Task: estimate the DFT (r2SCAN) result for an O vacancy near the interface of HfSiO4 on Si(001) (0.4 Å into the amorphous HfSiO4 from interface 1, the upper (001) face of Si against HfSiO4, total charge 0, reaction: the O vacancy + H2 → 2 H on its cations) (remark: one path at one site in one model; not checked against measurements).
Answer: energy of the initial state relative to the neutral site alone and H2 in the gas 0.47 eV, energy of the transition state relative to the neutral site alone and H2 in the gas 1.25 eV and energy of the final state relative to the neutral site alone and H2 in the gas 0.26 eV

Q: What does DFT (r2SCAN) give for a regular Al-O bond near the interface of Al2O3 on In-terminated InAs(001) (2.4 Å into the amorphous Al2O3 from interface 1, the upper cation-terminated (001) face of InAs against Al2O3, total charge 0, reaction: among the atoms of Al-O + H2, a step that breaks O-Al, O-Al, Al-O, Al-O, Al-O, Al-O and H-H and forms In-H, Al-O, Al-O, O-Al and O-H) (remark: one path at one site in one model; not checked against measurements)?
A: The energy of the initial state relative to the neutral site alone and H2 in the gas is 0.44 eV and the energy of the final state relative to the neutral site alone and H2 in the gas is 0.60 eV.